Calculated properties

compound  system  functional  remark  result
Mo (110), bare  MoCl5 adsorbed on a full inhibitor layer of N,N-dimethylaniline (bound by PhNMe2 → C8H10N* + ½ H2; 2.0 per nm²), less one molecule per cell,, 1.54 nm² cell, gas at 10 Pa  transition-state theory on r2SCAN+rVV10  not checked against measurements; with estimated vibrations  log10 of the equilibrium fractional coverage by the intact molecule, ignoring reactions (400 °C) 0.0
Cu (111), bare  bis(ethylcyclopentadienyl)ruthenium adsorbed on a full inhibitor layer of ethanol (bound by EtOH → C2H5O* + ½ H2; 4.7 per nm²), 1.48 nm² cell, gas at 10 Pa  transition-state theory on optB88-vdW//r2SCAN+rVV10  not checked against measurements; with estimated vibrations  log10 of the equilibrium fractional coverage by the intact molecule, ignoring reactions (250 °C) -8.0
hydroxylated monoclinic ZrO2 (-111) surface with a bridging OH density of 4.5 nm⁻²  (cyclopentadienyl)trimethoxohafnium adsorbed, 1.33 nm² cell, gas at 10 Pa  transition-state theory on ωB97M-V//r2SCAN+rVV10  not checked against measurements; includes a rearrangement of the surface  log10 of the equilibrium fractional coverage by the intact molecule, ignoring reactions (250 °C) 0.0
Ru (0001), bare  HfCl4 adsorbed on a full inhibitor layer of thiophene (bound by thiophene → C4H4S*; 2.5 per nm²), 1.57 nm² cell, gas at 10 Pa  transition-state theory on rev-vdW-DF2//r2SCAN+rVV10  not checked against measurements; with estimated vibrations  log10 of the equilibrium fractional coverage by the intact molecule, ignoring reactions (250 °C) -5.6
amorphous TiO2 with 4.1 OH per 100 Å² of surface  bis(ethylcyclopentadienyl)ruthenium adsorbed on a full inhibitor layer of acetic acid (bound by AcOH + OH* → C2H3O2* + H2O; 4.1 per nm²), less one molecule per cell,, 1.46 nm² cell, gas at 10 Pa  transition-state theory on optB88-vdW//r2SCAN+rVV10  not checked against measurements; one patch of a glass that a learned potential made; with estimated vibrations  log10 of the equilibrium fractional coverage by the intact molecule, ignoring reactions (250 °C) -1.8
amorphous SiO2 with 4.1 OH per 100 Å² of surface  SnCl4 adsorbed, 1.45 nm² cell, gas at 10 Pa  transition-state theory on optB88-vdW//r2SCAN+rVV10  not checked against measurements; one patch of a glass that a learned potential made; the slab has a lower form  log10 of the equilibrium fractional coverage by the intact molecule, ignoring reactions (250 °C) -4.8
amorphous Al2O3 with 7.2 OH per 100 Å² of surface  MoOF4 adsorbed on a full inhibitor layer of (dimethylamino)trimethylsilane (bound by SiMe3(NMe2) + H* → SiC3H9* + C2H7N; 2.7 per nm²), 1.11 nm² cell, gas at 10 Pa  transition-state theory on rev-vdW-DF2//r2SCAN+rVV10  not checked against measurements; one patch of a glass that a learned potential made; the slab has a lower form; with estimated vibrations  log10 of the equilibrium fractional coverage by the intact molecule, ignoring reactions (400 °C) -10.0
clean (100) surface of TiN  MoO2Cl2 adsorbed on a full inhibitor layer of pyridine (bound by pyridine → C5H4N* + ½ H2; 4.5 per nm²), less one molecule per cell,, 1.78 nm² cell, gas at 10 Pa  transition-state theory on optB88-vdW//r2SCAN+rVV10  not checked against measurements; the adsorbed precursor is ionized, so this holds only at about one per cell; with estimated vibrations  log10 of the equilibrium fractional coverage by the intact molecule, ignoring reactions (400 °C) -4.1
amorphous Si3N4 with 4.3 NH2 and 4.3 NH per nm²  tricarbonyl(1,3-cyclohexadiene)ruthenium adsorbed on a full inhibitor layer of acetylacetone (enol) (bound by Hacac + NH2* → C5H7O2* + NH3; 3.4 per nm²), 1.16 nm² cell, gas at 10 Pa  transition-state theory on ωB97M-V//r2SCAN+rVV10  not checked against measurements; one patch of a glass that a learned potential made; the slab has a lower form; with estimated vibrations  log10 of the equilibrium fractional coverage by the intact molecule, ignoring reactions (250 °C) -8.5
W (110), bare  Mo(CO)6 adsorbed on a full inhibitor layer of butylamine (bound by BuNH2 → C4H10N* + ½ H2; 6.1 per nm²), 1.48 nm² cell, gas at 10 Pa  transition-state theory on r2SCAN+rVV10  not checked against measurements; with estimated vibrations  log10 of the equilibrium fractional coverage by the intact molecule, ignoring reactions (250 °C) -10.1
amorphous HfO2 with 6.7 OH per nm²  MoCl5 adsorbed on a full inhibitor layer of acetic acid (bound by AcOH + OH* → C2H3O2* + H2O; 6.7 per nm²), 1.19 nm² cell, gas at 10 Pa  transition-state theory on optB88-vdW//r2SCAN+rVV10  not checked against measurements; one patch of a glass that a learned potential made; with estimated vibrations  log10 of the equilibrium fractional coverage by the intact molecule, ignoring reactions (400 °C) -5.1
wz-CoO(0001) with 5.7 bridging OH nm⁻², as a model of the native oxide on cobalt  butylphosphonic acid adsorbed, 1.40 nm² cell, gas at 10 Pa  transition-state theory on r2SCAN+rVV10  not checked against measurements  log10 of the equilibrium fractional coverage by the intact molecule, ignoring reactions (250 °C) 0.0
amorphous Ta2O5 with 4.7 OH per 100 Å² of surface  HfCl4 adsorbed on a full inhibitor layer of ethanol (bound by EtOH + OH* → C2H5O* + H2O; 4.7 per nm²), 1.27 nm² cell, gas at 10 Pa  transition-state theory on HSE06-D3(BJ)//r2SCAN+rVV10  not checked against measurements; one patch of a glass that a learned potential made; the slab has a lower form; with estimated vibrations  log10 of the equilibrium fractional coverage by the intact molecule, ignoring reactions (250 °C) -8.0